Simulation summary

We ran DFT-r2SCAN on an In atom (bonded to 6 O; 3.39 Å from the defect) at an O vacancy holding one H (charge +1; as H on metal; the missing O was bonded to 2 Ga and 1 Zn; nearest metals Ga at 1.8 Å, Zn at 2.0 Å, Ga at 2.8 Å, In at 2.9 Å and In at 3.4 Å) in non-crystalline InGaZnO4 (remark: not checked against measurements; a learned potential made the glass; includes a lasting rearrangement of the glass; without the cell's charged background, about 0.2 eV higher per unit of positive charge; with the core hole its sign may differ) and found that its ΔE_B(In 1s, initial state) with respect to the pristine-film In average is 0.18 eV and its change in the atom's initial-state In 1s binding energy on introducing the defect is 0.09 eV.
When the Cr-C pair (Cr_i–C_Si) in diamond cubic Si (charge 0, spin 2, about Cs symmetry, nucleus: Si with 1 C at 1.91 Å and 3 Si at 2.37 to 2.42 Å, 3.8 Å from the atom with the most spin) is calculated with DFT-HSE06 (remark: the isotropic part lacks core polarization), the eigenvalue of A(²⁹Si) closest to zero is -6.86 MHz, the median-magnitude eigenvalue of A(²⁹Si) is -7.09 MHz and the largest-magnitude principal value of the ²⁹Si hyperfine tensor is -9.06 MHz.
We ran r2SCAN on r2SCAN+rVV10 geometries on one Xe atom in amorphous SiO2 of low density (at one cell's lowest site, centred 3.59 Å from the nearest atom of the undisturbed glass, closest contact Xe to O 3.61 Å) (remark: not checked against measurements; the glass is a bond-switching model) and found that its incorporation energy E_inc (free-gas reference, negative means bound) is -0.11 eV.
When the gas-phase ion-pair formation e⁻ + TeH(OMe) → TeH⁻ + OCH3⁺ (rearranged) + e⁻ is calculated with ωB97M-V//ωB97X-D3(BJ) (remark: not checked against measurements), the E_th (thermochemical, 0 K) is 7.13 eV.
When B at a substitutional site in diamond (C) (defect charge of -1) is calculated with DFT-PBEsol, the direction-independent on-site spring constant k of boron is 41.0 eV/Å².
When (CH3)2NNH2(ads) on F-precovered Ir(111) with an F areal density of 11.6 × 10^14 cm⁻² (cell cross-section 1.03 nm^2) is calculated with rev-vdW-DF2, the minimum adsorbate–surface N–Ir distance is 2.10 Å, the r_max(C–N), adsorbate-internal bonds is 1.50 Å and the N–N bond length in the adsorbate is 1.49 Å.
We ran DFT-r2SCAN on Ge-site Er in zinc blende GeSi and found that its QTAIM charge of the Er atom with the defect in the +1 charge state is 1.48 e, its QTAIM charge of the Er atom with the defect in the 0 charge state is 1.56 e and its QTAIM charge of the Er atom with the defect in the -1 charge state is 1.57 e.
We ran transition-state theory on rev-vdW-DF2//r2SCAN+rVV10 on the reaction [C4H9S]* + Ru(PhEt)(Et-chd) → [C4H9S]Ru(PhEt)* + Et-chd (Ru(PhEt)(Et-chd) = (1-ethyl-1,4-cyclohexadiene)(ethylbenzene)ruthenium) at a full inhibitor layer of butanethiol (bound by BuSH → C4H9S* + ½ H2; 5.7 per nm²) on bare Ru(0001) (1.57 nm² cell, gas at 10 Pa) (remark: not checked against measurements; from a constrained structure, not a true saddle; its electronic state is in doubt; with estimated vibrations) and found that its Arrhenius activation energy of the reaction from the adsorbed state at 250 °C is 7.43 eV, its log10 of the rate constant from the adsorbed state in s⁻¹ at 250 °C is -56.6 and its log10 of the reaction probability at 250 °C is -71.9.
When the first transition state in the aqueous oxidation of the Si-Si bond of SiH2F-SiH3 (a cluster model of silicon) by H2O2 (3 further explicit waters, etchant at 1 mol/L, multistep oxidation; at this point: Si-O forms and 2 H transfers) is calculated with ωB97M-V/SMD//B3LYP-D4, the Wiberg bond order between the central Si and the leaving Si is 0.95, the central Si atomic charge (IAO) is 0.92 e, the IAO-derived partial atomic charge on the Si being displaced is 0.31 e and the Si-O Wiberg bond order (forming bond) is 0.41.
When wurtzite ZnO with Mg on 66.7% of the cation sites ((0001) film at +2% biaxial strain, one quasi-random Mg32Zn16O48 cell) is calculated with r2SCAN+rVV10, the mean BEC of Mg perpendicular to c is 1.84 e, the average Born effective charge of Mg, ∥ c is 1.98 e, the mean BEC of Zn perpendicular to c is 1.97 e, the average Born effective charge of Zn, ∥ c is 2.00 e, the mean BEC of O perpendicular to c is -1.89 e and the average Born effective charge of O, ∥ c is -1.98 e.
We ran r2SCAN+rVV10 on an Cu(100) substrate with a pseudomorphic Co coating (2-monolayer film) and found that its workfunction is 4.46 eV, its shortest adlayer–Cu(substrate) interatomic distance, first adlayer is 2.53 Å, its Bader charge q per atom, first atomic layer is 0.04 e, its magnitude of the topmost atomic layer's Hirshfeld magnetic moment per atom (spin only) is 1.95 μ_B and its d-band center (ε_d) of the topmost layer relative to E_F is -1.64 eV.
When GaEt3 adsorbed on bare β-Ga2O3(010) (intact molecule, surface coverage 0.73 nm^-2) is calculated with r2SCAN+rVV10 (remark: the surface is metastable, as it has a lower form; at best metastable, as a reacted form is lower in r2SCAN+rVV10), the shortest C-Ga bond length between adsorbate and surface is 2.36 Å, the shortest Ga-O bond length between adsorbate and surface is 2.02 Å, the largest-magnitude change in Ga-C bond length on adsorption (signed) is 0.099 Å and the largest-magnitude change in C-H bond length on adsorption (signed) is 0.036 Å.
When Mo(110) with adsorbed MoI is calculated with rev-vdW-DF2 (remark: some starts fell apart, so it may be short-lived), the net Bader charge of the adsorbate is -0.45 e, the adsorption-induced work function change at a coverage of one adsorbate per 1.12 nm² is -0.50 eV and the highest harmonic wavenumber of the adsorbate is 231 cm⁻¹.
We ran RPBE on atomic Si(ads) on the Si-terminated (111) plane of CsCl-type RuSi (without reconstruction, thermodynamically most stable termination) (remark: the same calculation in r2SCAN missed its lab check on pure metals' adatoms; this ideal face wouldn't be stable in equilibrium) and found that its migration energy barrier is 0.86 eV.
When the gas-phase dissociative ionization e⁻ + In(OMe) → In + OCH3⁺ (rearranged) + 2 e⁻ is calculated with PBE0-D3(BJ)//ωB97X-D3(BJ) (remark: not checked against measurements), the E_th (thermochemical, 0 K) is 10.60 eV.
When polar orthorhombic (Pca21) Hf0.5Zr0.5O2 with La on 6.25% of the cation sites, Ti on 3.12% of the cation sites and compensating vacancies on 1.56% of the O sites (stress-free, one quasi-random Zr15Hf14La2TiO63 cell, uniform polarization reversal with the polar and spacer layers swapping roles) is calculated with DFT (LDA) (remark: not checked against measurements), the energy barrier to polarisation reversal, ΔE_b is 32.5 meV per formula unit, the relative energy of the reversed state (initial state = 0, dopants not redistributed) is 4.7 meV per formula unit and the spontaneous polarisation along c, taken as half the switched charge is 50.1 μC cm⁻².
When monoclinic (P21/c) Hf0.5Zr0.5O2 with Si on 3.12% of the cation sites and uncompensated vacancies on 1.56% of the O sites (stress-free, one quasi-random Zr16Hf15SiO63 cell) is calculated with r2SCAN+rVV10, the average effective coordination number of O is 3.3 and the mean bond length of oxygen atoms is 2.109 Å.
When the gas-phase dissociative electron attachment e⁻ + GeH2Et → GeHEt⁻ + H is calculated with PBE0-D3(BJ)//ωB97X-D3(BJ) (remark: not checked against measurements), the E_th (thermochemical, 0 K) is 1.51 eV.
When a recoiling Ge atom in Ge [Fd-3m] (bonded to 4 Ge, 144-atom cell at 0 K, kicked about 3° off [110], 37° from pointing at a bonded neighbour, on a line that passes 0.2 Å from the Ge atom 4.0 Å ahead) is calculated with r2SCAN molecular dynamics, the max. PKA displacement (E_PKA = 20.6 eV) is 5.51 Å, the max. PKA displacement (E_PKA = 24.8 eV) is 5.67 Å, the max. PKA displacement (E_PKA = 29.7 eV) is 6.11 Å, the max. PKA displacement (E_PKA = 32.6 eV) is 7.46 Å and the max. PKA displacement (E_PKA = 35.7 eV) is 7.82 Å.
We ran HSE06 on r2SCAN geometries on an O atom (bonded to 3 In; 2.67 Å from the defect) at interstitial H (charge -1; as a hydroxyl; nearest metals Ga at 2.4 Å, In at 2.7 Å, In at 2.7 Å, In at 2.8 Å and In at 2.8 Å) in In-Ga-Zn oxide (amorphous, 2:1:1 metal atomic ratio) (remark: such values missed their lab check; a learned potential made the glass; metals trap two of the electrons, and in HSE06 such forms are almost never as stable as charge +1) and found that its ¹⁷O quadrupole coupling constant (C_Q) is 4.88 MHz.
When one Al adatom on Al(111) with substitutional In at x = 0.25 in the first atomic layer is calculated with DFT-PBEsol (remark: the same calculation in r2SCAN+rVV10 missed its lab check on metal adatoms; the added element's arrangement is assumed), the ΔE_ads from the free atom (negative = exothermic) is -3.167 eV.
We ran HSE06 at r2SCAN's lattice on N at an interstitial site in baddeleyite (O2Zr) (charge state +1, C1 symmetry) and found that its average distance between the defect N atom and 2 neighboring O atoms is 1.450 Å.
When an unsupported 3-cation-layer HfO2 (201) slab cleaved from the antipolar Pbca phase (Miller indices referred to a 10.0 × 5.2 × 5.0 Å cell, clean surface) is calculated with r2SCAN+rVV10 (remark: not checked against measurements; the film left that phase as it relaxed, and what it became depends on the search), the layer-resolved ECoN averaged over both slab faces, cation layer 1 from the surface is 4.9 and the layer-resolved ECoN averaged over both slab faces, cation layer 2 from the surface is 6.3.
When H at an interstitial site in a-In2O3 (independent structural model 2 with 180 atoms) is calculated with DD-PBE0 + transition-state theory with r2SCAN prefactors (remark: a learned potential made the glass; the activation energy is too high, to judge by measurements), the Arrhenius activation energy of the defect diffusivity (q = +1, 100–400 °C) is 1.19 eV and the log10 of the pre-exponential factor of the diffusion coefficient in cm²/s, q = +1, from 100 to 400 °C is -1.7.